Calculated properties

Crystal & Space group & System & Theory & Result \\
\hline
monoclinic hafnium(IV) oxide & P21/c & hafnium–oxygen divacancy, charge -2, on the O site with 3 Hf at 2.04 to 2.14 Å & r²SCAN & Bader charge of O (one atom 3.1 Å from the defect's centre, the lower in value of 2 sorts there) -1.39 e; Bader charge of O (mean over 2 atoms 3.1 Å from the defect's centre, the higher in value of 2 sorts there) -1.31 e; Bader charge of Hf (one atom 3.1 Å from the defect's centre) 2.60 e; Bader charge of O (one atom 3.3 Å from the defect's centre, the lower in value of 2 sorts there) -1.36 e; Bader charge of O (mean over 2 atoms 3.3 Å from the defect's centre, the higher in value of 2 sorts there) -1.29 e; Bader charge of Hf (mean over 2 atoms 3.7 Å from the defect's centre) 2.62 e \\
α-quartz SiO2(0001) with 9.7 F per nm² & - & surface O atom (bonded to 2 Si; 1.8 Å below the surface's top heavy atom; one of 7 alike) & r²SCAN on r²SCAN+rVV10 geometries & Bader charge of O (ground state) -1.61 e; Bader charge of O (with the core hole, counting its charge) -0.88 e \\
fluorinated α-Al2O3(0001), with 5.1 terminal F and 5.1 bridging F per nm² & - & surface O atom (bonded to 3 Al; 2.4 Å below the surface's top heavy atom; one of 14 alike) & r²SCAN on r²SCAN+rVV10 geometries & Bader charge of O (ground state) -1.64 e; Bader charge of O (with the core hole, counting its charge) -0.91 e \\